In the lab, CoSi (phase not stated) shows a Debye temperature of 625 K (from elastic constants, calculated from measured elastic constants).
Task: estimate the PET-OMAD-S (machine-learned potential) result for cobalt monosilicide (C2/m, monoclinic).
Answer: G_H 104.7 GPa, polycrystalline Young's modulus (Hill) 268.2 GPa, VRH Poisson's ratio 0.282, longitudinal sound speed in the polycrystalline material 7.381 km s⁻¹, polycrystalline transverse sound velocity 4.070 km s⁻¹ and Θ_D (elastic) 599.4 K

Task: estimate the LDA result for Ca2AlNbO6 (Fm-3m, cubic).
Answer: G_H 115.1 GPa, polycrystalline Young's modulus (Hill) 289.9 GPa, single-crystal elastic constant C11 371.9 GPa, single-crystal elastic constant C12 115.0 GPa and single-crystal elastic constant C44 107.0 GPa

Task: estimate the PET-MAD-S 1.6 (machine-learned potential) result for Pd4Ag2ZnGa (P4/mmm, tetragonal) (on the lattice of Pd4Ag2ZnHg).
Answer: G_H 35.88 GPa, polycrystalline Young's modulus (Hill) 94.92 GPa, single-crystal elastic constant C11 130.7 GPa, single-crystal elastic constant C12 63.22 GPa, single-crystal elastic constant C13 75.63 GPa and single-crystal elastic constant C33 113.5 GPa

Task: estimate the PET-OMat-S (machine-learned potential) result for Ti4Pd4AgAu3 (Imm2, orthorhombic).
Answer: G_H 46.43 GPa, polycrystalline Young's modulus (Hill) 126.3 GPa, VRH Poisson's ratio 0.360, longitudinal sound speed in the polycrystalline material 4.360 km s⁻¹, polycrystalline transverse sound velocity 2.040 km s⁻¹ and Θ_D (elastic) 269.6 K

Q: What does rigid-ion Morse (force field) give for zirconium orthogermanate (R-3m, rhombohedral)?
A: The G_H is 81.42 GPa, the polycrystalline Young's modulus (Hill) is 222.9 GPa, the single-crystal elastic constant C11 is 376.9 GPa, the single-crystal elastic constant C12 is 206.1 GPa, the single-crystal elastic constant C13 is 248.0 GPa and the single-crystal elastic constant C33 is 413.1 GPa.

Task: estimate the HSE06 result for SrTlO6Br (P312, trigonal).
Answer: G_H 35.95 GPa, polycrystalline Young's modulus (Hill) 94.74 GPa, single-crystal elastic constant C11 185.7 GPa, single-crystal elastic constant C12 110.0 GPa, single-crystal elastic constant C13 43.38 GPa and single-crystal elastic constant C33 94.57 GPa

Q: What does PET-MAD-S 1.6 (machine-learned potential) give for Li4IrAuIn2 (P-6m2)?
A: The G_H is 13.56 GPa, the polycrystalline Young's modulus (Hill) is 37.67 GPa, the single-crystal elastic constant C11 is 115.7 GPa, the single-crystal elastic constant C12 is 96.79 GPa, the single-crystal elastic constant C13 is 16.54 GPa and the single-crystal elastic constant C33 is 71.43 GPa.

Q: What does EAM (force field) give for CoPd4Ni8 (C2/m, monoclinic)?
A: The G_H is 52.47 GPa, the polycrystalline Young's modulus (Hill) is 141.2 GPa, the VRH Poisson's ratio is 0.345, the longitudinal sound speed in the polycrystalline material is 4.737 km s⁻¹, the polycrystalline transverse sound velocity is 2.303 km s⁻¹ and the Θ_D (elastic) is 333.6 K.

Task: estimate the MACE-MPA-0 (machine-learned potential) result for K2Zn2STeSe (Cm).
Answer: G_H 10.82 GPa, polycrystalline Young's modulus (Hill) 27.76 GPa, VRH Poisson's ratio 0.282, longitudinal sound speed in the polycrystalline material 3.127 km s⁻¹, polycrystalline transverse sound velocity 1.722 km s⁻¹ and Θ_D (elastic) 185.8 K

Q: What does SevenNet-0 (machine-learned potential) give for Li3TaNb2Co3Al3 (P1, triclinic)?
A: The G_H is 28.88 GPa, the polycrystalline Young's modulus (Hill) is 80.97 GPa, the highest Γ-point phonon frequency of the simulation cell is 542.7 1/cm, the configurational energy relative to the ordered Imm2 structure containing 100% unlike pairs is 27.71 meV atom⁻¹, the VRH Poisson's ratio is 0.402 and the longitudinal sound speed in the polycrystalline material is 5.179 km s⁻¹.

Q: What does PET-OMat-S (machine-learned potential) give for AgCu4NiAl2 (Pm, monoclinic)?
A: The G_H is 41.62 GPa, the polycrystalline Young's modulus (Hill) is 113.0 GPa, the VRH Poisson's ratio is 0.358, the longitudinal sound speed in the polycrystalline material is 4.975 km s⁻¹, the polycrystalline transverse sound velocity is 2.342 km s⁻¹ and the Θ_D (elastic) is 333.9 K.

Q: What does PET-OMat-S (machine-learned potential) give for FeRh4AuGa2 (P4/mmm) (remark: doubtful: it relaxed to a cell whose proportions differ from the given one's by over 8%)?
A: The G_H is 53.05 GPa, the polycrystalline Young's modulus (Hill) is 145.3 GPa, the single-crystal elastic constant C11 is 270.8 GPa, the single-crystal elastic constant C12 is 110.8 GPa, the single-crystal elastic constant C13 is 175.7 GPa and the single-crystal elastic constant C33 is 212.8 GPa.

Task: estimate the SevenNet-l3i5 (machine-learned potential) result for HfPtO4 (Cmmm).
Answer: G_H 85.36 GPa, polycrystalline Young's modulus (Hill) 227.8 GPa, VRH Poisson's ratio 0.334, longitudinal sound speed in the polycrystalline material 5.846 km s⁻¹, polycrystalline transverse sound velocity 2.917 km s⁻¹ and Θ_D (elastic) 424.8 K

Q: What does SevenNet-0+D3(BJ) (machine-learned potential) give for C4I2F6Te (C2/c, monoclinic)?
A: The G_H is 3.63 GPa, the polycrystalline Young's modulus (Hill) is 9.71 GPa and the VRH Poisson's ratio is 0.336.

Q: What does PBEsol give for SrCrSi4O10 (P4/ncc, tetragonal)?
A: The G_H is 37.01 GPa, the polycrystalline Young's modulus (Hill) is 98.46 GPa, the single-crystal elastic constant C11 is 197.8 GPa, the single-crystal elastic constant C12 is 90.24 GPa, the single-crystal elastic constant C13 is 61.78 GPa and the single-crystal elastic constant C33 is 105.1 GPa.

Task: estimate the PET-OMat-S (machine-learned potential) result for Rb2GeCl4 (C2/m, monoclinic).
Answer: G_H 8.70 GPa, polycrystalline Young's modulus (Hill) 22.13 GPa, VRH Poisson's ratio 0.273, longitudinal sound speed in the polycrystalline material 3.069 km s⁻¹, polycrystalline transverse sound velocity 1.716 km s⁻¹ and Θ_D (elastic) 181.1 K